compound; space group; case; theory; remark; result
low quartz (O2Si); -; under biaxial strain of +0.75% in the (0001) plane; PBE+D3(BJ); doubtful; hole mass (harmonic mean over directions) 3.034 m_e
Ti3Ta3Al2C4; P-3m1; +1.6% biaxial strain in the (11-20) plane, other dimensions held; optB88-vdW; -; density of states within about 0.4 eV of the Fermi level 0.308 states/eV per atom